First-principles data

A phosphorus–phosphorus defect pair (P_{Si}–P_{Si}) in quartz (SiO2) [P3_221] (net spin 1 μB at charge +1 and 0 μB at charge 0) was studied in HSE06 + one-dimensional multiphonon theory (remark: one charge is never the lowest (negative U); one vibration describes it poorly; such values missed their lab check badly, and real capture can be far faster), where its direct nonradiative multiphonon hole capture cross section at T = 300 K, initial charge state 0 equals 3.2e-20 cm², its direct nonradiative multiphonon hole capture cross section at T = 150 K, initial charge state 0 equals 1.1e-20 cm², its direct nonradiative multiphonon hole capture cross section at T = 450 K, initial charge state 0 equals 1e-19 cm², its hole capture coefficient Cp at 300 K by direct multiphonon capture, initial charge state 0 equals 1.8e-13 cm³/s and its activation energy of the hole capture cross section near 300 K for charge state 0 equals 0.06 eV.